ωB97X-D3(BJ) predicts that the product complex of the gas-phase ligand exchange SnH3(CH3) + AlH3 → SnH4 + AlH2(CH3) (singlet) has a d(Sn–C) for the bond broken by the reaction of 4.10 angstrom, a Mayer bond order of the Sn–C bond broken in the reaction of 0.00, a d(Al–H) for the bond broken by the reaction of 1.93 angstrom, a Mayer bond order of the Al–H bond broken in the reaction of 0.23, a Sn–H distance (bond formed in the reaction) of 1.75 angstrom and a Mayer bond order for the tin–hydrogen bond established in the course of the reaction of 0.71.